{"compound": "Cl at the fcc Au Σ5 (210)[001] symmetric tilt GB", "system": "most stable site, one solute atom per 0.76 nm²", "method": "r2SCAN", "nearest Au neighbor distance of the Cl solute [Å]": 2.84, "Bader partial charge of the Cl impurity atom [e]": -0.46, "Voronoi volume of the Cl solute [Å³]": 21.6}